Calculated properties

Within TASK, near-interfacial O_i defect in an a-SiO2/a-InGaZnO4 stack (site in a-InGaZnO4 at 1.1 Å from interface no. 2, bound to 3 In in the +2 state and to 1 Ga plus 2 Zn in the -2 state) (remark: one site in one model; a metastable level in HSE06; the glass itself may hold the carrier; not converged with the cell's size; the same calculation in HSE06 missed its lab check) is found to have an E_t − E_v (-1/-2), a-InGaZnO4 of 0.79 eV.

interstitial O near the interface of amorphous HfO2 on amorphous InGaZnO4 (1.4 Å into the amorphous InGaZnO4 from interface 1, bonded to 1 O at charge +2, bonded to 1 Ga + 3 Zn at charge -2) was studied in TASK (remark: one site in one model; includes a wider rearrangement of the stack; the defect moves or rebonds away from this site; the same calculation in HSE06 missed its lab check), where its E_t − E_v (0/-2), a-InGaZnO4 equals 1.12 eV.

Within HSE, N_O near the a-Al2O3/a-InGaZnO4 interface (z = 0.2 Å into amorphous InGaZnO4, with z = 0 at interface 1) (remark: one site in one model; one charge is only metastable; the glass itself may hold the carrier; includes a wider rearrangement of the stack; this method missed its lab check) is found to have an E_t − E_v (+2/+1), a-InGaZnO4 of 2.65 eV.